Simulation summary

Task: estimate the Hartree-Fock result for HfMgN2 (space group Pnma).
Answer: calculated band gap 9.6 eV

Task: estimate the HSE06 hybrid DFT result for Mo2Hf2C3N (space group Pmmm).
Answer: formation energy -0.6 eV per atom

Task: estimate the r2SCAN meta-GGA result for Ga2Cd2O5 (space group R3m) (cell parameters taken from Zn2Ga2O5).
Answer: mean distance to the nearest neighbour 1.941 Å and mean distance from the Cd site to its 4 nearest neighbours 2.041 Å

Q: What does r2SCAN meta-GGA give for SnMgO3 (space group C2/m)?
A: The mean distance from the Sn site to its 4 nearest neighbours is 2.024 Å.